First-principles data

Within HSE03, the (10-10) facet of hexagonal AuZn5 [No. 189] (16.5 Å film) is found to have a work function of 3.71 eV. The (010) facet of orthorhombic Ga2SrZn [No. 63] (10.6 Å film) was studied in PBEsol, where its work function equals 2.71 eV. The (010) facet of monoclinic Au2Ca2GaMg3 [No. 8] (8.7 Å film) was studied in HSE06, where its work function equals 3.34 eV. The (11-20) facet of trigonal Al6Cu3Mn [No. 156] (6.1 Å film) was studied in HSE12s, where its work function equals 4.43 eV. The (0001) facet of trigonal Pt2Rh7 [No. 162] (13.2 Å film) was studied in r²SCAN, where its work function equals 5.21 eV. The (110) surface of MgHfNi2Bi2 [I-42d] (8.7 Å film) was studied in MS1 (remark: doubtful), where its work function equals 3.93 eV. Within r²SCAN, the (11-20) surface of LaAl2Ge2 [P-3m1] (6.4 Å film) is found to have a work function of 3.62 eV. The (101) facet of tetragonal AgRh2Sn2 [No. 127] (11.4 Å film) was studied in AM05, where its work function equals 4.14 eV. Within PBEsol, the (110) facet of tetragonal Al5Ti4 [No. 139] (12.2 Å film) is found to have a work function of 4.44 eV. The (11-20) facet of trigonal AsAuSn [No. 156] (5.9 Å film) was studied in r²SCAN, where its work function equals 4.66 eV. The (100) facet of orthorhombic CuMoO4 [No. 63] (8.4 Å film) was studied in r²SCAN, where its work function equals 6.18 eV. Within r²SCAN, the (10-10) facet of hexagonal Al3PdSc3Si2 [No. 189] (17.1 Å film) is found to have a work function of 3.29 eV. The (110) facet of tetragonal Ag5CaLa4 [No. 123] (5.2 Å film) was studied in r²SCAN, where its work function equals 2.79 eV. The (100) facet of tetragonal Pt4Si3Sr2 [No. 119] (6.2 Å film) was studied in WC, where its work function equals 3.48 eV. The (110) facet of tetragonal GaLa2Pd [No. 123] (10.3 Å film) was studied in HSE06, where its work function equals 2.71 eV. Within LDA, the (0001) surface of Mg4Cu2Zn [R-3m] (21.1 Å film) is found to have a work function of 3.51 eV. Within r²SCAN, the (010) facet of orthorhombic ordered MoSi1.5Ge0.5 [No. 38] (4.6 Å film) is found to have a work function of 4.25 eV. A (110) film of AuMgPdY (about 12 Å thick, with Zn for the outermost Au) was studied in HSE06, where its work function equals 3.33 eV. The (001) surface of MnAu6Ag2 [C2/m] (16.4 Å film) was studied in LDA, where its work function equals 4.50 eV. Within r²SCAN, the (001) facet of orthorhombic Cr3V [No. 63] (8.1 Å film) is found to have a work function of 4.85 eV. The (100) facet of orthorhombic IrLa3 [No. 62] (3.7 Å film) was studied in PBEsol, where its work function equals 2.63 eV. Within HISS+SOC, the (11-20) facet of hexagonal AuSiY [No. 186] (10.6 Å film) is found to have a work function of 4.04 eV. The (100) facet of tetragonal GeOSc [No. 129] (5.5 Å film) was studied in PBEsol, where its work function equals 3.30 eV. The (100) facet of monoclinic MoTa3W2 [No. 10] (8.4 Å film) was studied in optB88-vdW, where its work function equals 4.16 eV. The (010) facet of monoclinic HgIn4Te3 [No. 13] (8.7 Å film) was studied in HISS, where its work function equals 4.87 eV. Within rev-vdW-DF2, a (10-10) film of AgAu5 (about 9 Å thick ({11-20} on the underlying hexagonal axes)) is found to have a work function of 5.35 eV. Within r²SCAN, the (11-20) facet of rhombohedral Ag2BaPd [No. 166] (9.3 Å film) is found to have a work function of 3.34 eV. Within rev-vdW-DF2, the (101) facet of tetragonal InPd4Y5 [No. 123] (3.4 Å film) is found to have a work function of 3.45 eV. Within HSE06, a (110) film of NbTi (about 14 Å thick, with Zn for the outermost Nb) is found to have a work function of 3.51 eV. The (100) facet of tetragonal Cu2RhSc [No. 139] (3.7 Å film) was studied in PBEsol, where its work function equals 3.49 eV. Within HSE06, the (010) facet of monoclinic Pt3SSe3Te2 [No. 8] (5.8 Å film) (remark: doubtful: this k-mesh is coarse for a metal) is found to have a work function of 4.95 eV. The (10-10) surface of Mg2YPd4Al [R-3m] (6.5 Å film) was studied in r²SCAN, where its work function equals 3.57 eV.